Computed values

1. boron monoarsenide (BAs) (F-43m, No. 216), substitutional O on the As site at the As-core 90° Shockley partial, Burgers vector 1/6⟨112⟩, line along ⟨110⟩, glide plane (111), core structure: glide set, with the double-period reconstruction, one defect per 13.5 Å of line: r²SCAN (remark: this method missed its lab check in Si; includes the potential of a charged line, which depends on the cell) defect–dislocation binding energy at EF = EV + 0.11 eV, positive for attraction 3.01 eV, defect–dislocation binding energy at EF = EV + 0.54 eV, positive for attraction 3.44 eV
2. excess Mn atom in non-crystalline HfO2, q = +2, ensemble mean over amorphous models, lowest-energy site in each: r²SCAN (remark: a learned potential made the glass) Mn Bader charge 1.47 e, total magnetic moment 5 μ_B
3. mono-H-terminated Si(100)-(2×1) (one H bonded to each dimer atom), etch step I(g) → I (on its neighbour Si and a further Si), with the surface's Si-Si parted (the first reaction of I• near the Si-Si back bond of (*Si)2(*SiH)SiI), 1.18 nm^2 surface supercell: HSE06-D3(BJ)//r²SCAN+rVV10 with a ωB97M-V cluster correction (remark: r2SCAN+rVV10 missed its lab check on barriers; a barrierless path may exist; a lower path may exist; another bond may react more easily; semilocal DFT tends to lower or remove radicals' barriers; the saddle may be that of another motion) reverse barrier 0.22 eV
4. OH-terminated α-cristobalite SiO2(101) with 4.9 single Si-OH groups per nm², band of the O-H stretch of OH bonded to Hf and Si (one mode per cell) at the reacting site before the step O-Hf(OMe)3* → O-HfH(OMe)2* + H2C=O (earlier: Hf(OMe)4 monomer binds at O-H and loses OMe as MeOH), supercell cross-section 1.6 nm²: rev-vdW-DF2 (remark: such values missed their lab check in r2SCAN+rVV10) harm. freq. 3567 cm^-1
5. the reactant complex of the gas-phase abstraction Zn(C2H5)2 + NH2 → Zn(CH3CH)(C2H5) + NH3, doublet: PBE0-D3(BJ)//ωB97X-D3(BJ) (remark: not checked against measurements) enthalpy relative to the separated reactants at 298 K -95.2 kJ/mol
6. GaN(0001) with 75% of the surface Ga atoms terminated by NH2 and 25% by NH3, after adsorption of 3.8 HCl/nm², 1.05 nm^2 surface supercell: RPBE//r²SCAN+rVV10 (remark: a rebuilt layer, which a real surface needn't reach; the polar slab has an unscreened field) vacuum level shift relative to the unmodified surface, referenced to the electrostatic potential deep in the slab 1.35 eV
7. Ti5Si3 (P63/mcm), Be migration by the vacancy mechanism, on Ti's site, paired with a vacancy of Ti, rich limits set by the pure elements or spontaneous vacancies, ignoring other compounds: optB86b-vdW on r²SCAN geometries (remark: the same calculation in r2SCAN missed its lab check; an upper bound; diffusion in real samples may be far faster) activation energy for diffusion including vacancy formation in the titanium-rich limit 5.14 eV, activation energy for diffusion including vacancy formation in the silicon-rich limit 3.90 eV
8. SiH3SiH2SiH2 on the Si-terminated (111) surface of NiSi2 precovered with 8.7 Cl/nm², cell cross-section 1.15 nm^2: optB88-vdW//rev-vdW-DF2 (remark: the same calculation in rev-vdW-DF2 missed its lab check on clean surfaces; the surface itself rearranges; the layer rearranges into a higher form than its reference, and a lower one may exist) formation energy relative to SiH4(g) and H2(g) 0.54 eV
9. aluminium nitride (AlN), magnesium-beryllium pair (Mg_Al–Be_Al), charge 0, spin 1, about C1 symmetry, nucleus: Al with 4 N at 1.83 to 1.89 Å, 1.89 Å from the atom with the most spin: HSE net spin within the atom's Voronoi cell -0.002 electrons, s contribution to the site's PAW-sphere spin magnetisation -0.003 electrons, integrated p spin density inside the atomic PAW sphere -0.005 electrons, d contribution to the site's PAW-sphere spin magnetisation 0.004 electrons
10. tetragonal SrTiO3 (I4/mcm), vacancy of Ti, net spin 0 μB at charge -2 and 1 μB at charge -3, in a metastable form at charge -2: r²SCAN (remark: one charge is never the lowest (negative U); depends on the cell's size; may include a distortion of the host itself) generalised configuration coordinate offset ΔQ between the -2 and -3 charge states 5.66 amu^½ Å, maximum atomic displacement between charge states -2 and -3 0.94 Å
11. N on C's site near the interface of SiO2 on the polar faces of 4H-SiC, 1.5 Å into the 4H-SiC from interface 1, the Si face, (0001), of 4H-SiC against SiO2, at a site bonded to 4 Si: TASK (remark: one site in one model; shallow levels aren't counted) q(EF = E_VBM), 4H-SiC 1 e, equilibrium charge state at EF = EC in 4H-SiC 0.00 e
12. amorphous InGaZnO4 with one O atom replaced by F, nearest neighbors of the original O atom: Ga (1.90 Å), Zn (2.13 Å), In (2.18 Å), In (2.25 Å): r²SCAN (remark: a learned potential made the glass; not checked against measurements; one site in one model) Fermi level, counted upwards from the conduction band minimum, at which the ion takes two electrons and parts into a neutral O vacancy and a distant ion (charge +1) 0.88 eV